Calculated properties

| compound | symmetry | functional | result |
|---|---|---|---|
| Bi31MnO32Se16 | P4mm | r²SCAN | formation energy -1.06 eV/atom |
| Bi2TeS5(001) slab | P2_1/m | r2SCAN+rVV10 | surface energy 0.26 J/m2 |
| Cu7As | P-6m2 | r2SCAN+rVV10 | formation energy 0.03 eV/atom |
| Ag2MgSnSeS3 | Cm | r2SCAN+rVV10 | density 4.56 g/cm³; energy above competing phases 61 meV/atom; cohesive energy 3.56 eV/atom |
| Au5Sc4La | P4/mmm | r2SCAN+rVV10 | bulk modulus 110 GPa |
| T2-Mo5SiB2(001) slab | - | BEEF-vdW, on RPBE's structures | adsorption energy of H by BEEF-vdW -0.63 eV; adsorption energy of CO by BEEF-vdW -2.24 eV; adsorption energy of H less that of CO by BEEF-vdW 1.60 eV |
| CuRhBa2 | P6_3/mmc | r2SCAN+rVV10 | mean energy of a set of vacancies 1.44 eV |
| ThCr2Si2-type Co2ScSi2(001) slab | - | RPA, on RPBE's structures | adsorption energy of CO in the RPA -0.85 eV |